Computed values

formula	space group	case	functional	mean B–N distance (defect B to 3 N neighbours) [Å]
wurtzite GaN	P63mc	As on N's site next to B on Ga's site, charge +2, C1 symmetry	HSE06 at r2SCAN's lattice	1.535